cubic barium gadolinium uranium oxide (Ba$_{2}$GdUO$_{6}$) (Fm$\bar{3}$m); r2SCAN+U; net moment: 0.80 μB/atom
Fe2Pd3 (Cmcm); r2SCAN; elastic constant (C11): 193 GPa; elastic constant (C12): 160 GPa; elastic constant (C13): 135 GPa; elastic constant (C22): 271 GPa; elastic constant (C23): 108 GPa; elastic constant (C33): 289 GPa
orthorhombic intermetallic Nb$_{14}$RuIr (Cmmm); r2SCAN; states at the Fermi level: 0.84 per eV per atom
monoclinic Ba$_{6}$As$_{2}$PN (P2$_{1}$/c); HSE06; calculated band gap: 1.24 eV
monoclinic C$_{23}$H$_{12}$OS$_{2}$ (C2); r2SCAN+rVV10; mean Bader basin volume (C): 10.5 Å³; mean Bader basin volume (H): 6.4 Å³; mean Bader basin volume (O): 17.0 Å³; mean Bader basin volume (S): 23.6 Å³
SrEuZnN2 (I4mm); r2SCAN; net moment: 1.40 μB/atom
CaNi5B2 (Immm); r2SCAN; energy of formation: -0.30 eV/atom
monoclinic intermetallic Ag$_{5}$Al$_{2}$ (C2/c); r2SCAN; reflectance (450 nm): 60 %; reflectance (550 nm): 60 %; reflectance (633 nm): 70 %; reflectance (650 nm): 72 %
orthorhombic intermetallic CrFe$_{2}$Rh (Pmm2); r2SCAN; interband ε2 (0.5 eV): 63; interband ε2 (0.75 eV): 58; interband ε2 (1 eV): 52; interband ε2 (1.25 eV): 40; interband ε2 (1.5 eV): 36; interband ε2 (2 eV): 30
cubic intermetallic Cu$_{9}$Al$_{4}$ (P$\bar{4}$3m); r2SCAN; bulk modulus: 148 GPa
hexagonal rubidium cobalt oxide (Rb$_{3}$CoO$_{3}$) (P6$_{3}$/m); r2SCAN+U; mean electron mass: 0.59 m_e
monoclinic intermetallic Au$_{5}$Zn$_{2}$ (C2/c); r2SCAN; volume: 16.6 Å³/atom